At the r²SCAN + spin-orbit coupling level, Zr3Pd4Bi2Sb2 (I-42m) (remark: The undoped crystal's own electrons and holes change the coefficient by 10 μV/K or more up to 10¹⁸ per cm³ at 600 K and up to 10¹⁹ at 900 K, and the second set's often at heavier doping and lower temperature too. Those values, of which some even have their sign reversed, hang on the gap, and on giving electrons and holes the same relaxation time. HSE06 gives these bands a gap of 0.58 eV) shows an intrinsic electron or hole concentration at 300 K of 1.6e+15 cm⁻³, an intrinsic electron or hole concentration at 600 K of 5.6e+17 cm⁻³ and an intrinsic electron or hole concentration at 900 K of 6.3e+18 cm⁻³.

According to HSE06 + spin-orbit coupling, TiPdGe (Pnma) has an intrinsic electron or hole concentration at 300 K of 6.5e+19 cm⁻³, an intrinsic electron or hole concentration at 600 K of 1.6e+20 cm⁻³ and an intrinsic electron or hole concentration at 900 K of 3.3e+20 cm⁻³.